Calculated properties

cubic BP(110)/SiC(110) (F$\bar{4}$3m) heterojunction
functional: r²SCAN+rVV10
remark: this method missed its lab check
conduction band lineup (BP measured from SiC): 1.19 eV

Fd-3m MgAl2O4(110) on Pnma Na2S5(110)
functional: r²SCAN+rVV10
work of separation: 0.76 J m⁻²
shortest distance across the interface: 2.19 angstrom
interfacial dipole: 0.93 eV